DFT results

According to r²SCAN+rVV10, RbKNbBr₆ (space group P3̄1c) has a band center ε_4p − E_VBM of occupied Br states of -3.04 eV.
At the r²SCAN+rVV10 level, ZrSnSe₄ (space group Pmn2₁) shows a solar energy absorption of an opaque layer of 67 %, a fraction of daylight transmitted by a 10-nm-thick film of 50 %, a width of the hyperbolic frequency range of 0.00 eV and a ⟨ε_2^inter⟩ (800–2500 nm) of 3.8.
According to r²SCAN, ordered Hf₀.₇₅Zr₀.₂₅Al₂ (space group R3m) has an unscreened Drude ħω_p of 2.06 eV, a lowest-energy plasmon of 16.93 eV, a solar energy absorption of an opaque layer of 41 %, a fraction of daylight transmitted by a 10-nm-thick film of 14 %, a width of the hyperbolic frequency range of 0.00 eV and a ⟨ε_2^inter⟩ (800–2500 nm) of 38.
At the r²SCAN level, FeNi₃Rh (space group P1) shows a net spin moment of 1.2 μB per atom.
According to r²SCAN, AgZrSnS₄ (space group Imma) has a reflectance (λ = 450 nm) of 30 %, a reflectance (λ = 550 nm) of 25 %, a reflectance (λ = 633 nm) of 28 % and a reflectance (λ = 650 nm) of 30 %.
According to r²SCAN, Sc₃Co₂Sn₃ (space group Cmcm) has a calculated bandgap energy of 0.0 eV.
According to r²SCAN, Hf3Mn2Zn (space group P4/mmm) has a λ_dip (reflectance) of 500 nm and a dip reflectance of 41 %.
At the r²SCAN level, La₃AuO₆ (space group P2/m) shows a K_0 of 123 GPa.
At the r²SCAN level, ordered Fe₂Ga₀.₅Al₂.₅ (space group Pmmm) (remark: metallic, and in good metals electrons carry most of the heat) shows a Pugh's ratio B/G of 1.51, a longitudinal sound velocity v_L of 6.22 km s⁻¹, a shear-wave speed c_s of 3.69 km s⁻¹, an average elastic wave velocity v_m of 4.09 km s⁻¹, a Θ_D of 518 K and a glass limit of κ_lat of 1.4 W/mK.
According to r²SCAN+rVV10, ZnCN3H6I3 (space group P1) has a K_0 of 13 GPa.
According to r²SCAN+rVV10, La₄SbTe₃ (space group I4/mmm) has an unscreened Drude ħω_p of 4.36 eV, a lowest unscreened intraband plasma energy over electric-field directions of 4.11 eV, a lowest-energy plasmon of 10.63 eV, a solar energy absorption of an opaque layer of 58 %, a fraction of daylight transmitted by a 10-nm-thick film of 63 % and a width of the hyperbolic frequency range of 0.00 eV.
At the r²SCAN level, La2Rh3PtGe4 (space group P-4m2) (remark: metallic, and in good metals electrons carry most of the heat) shows a Pugh's ratio B/G of 3.48, a longitudinal sound velocity v_L of 4.53 km s⁻¹, a shear-wave speed c_s of 2.06 km s⁻¹, an average elastic wave velocity v_m of 2.33 km s⁻¹, a Θ_D of 261 K and a glass limit of κ_lat of 0.68 W/mK.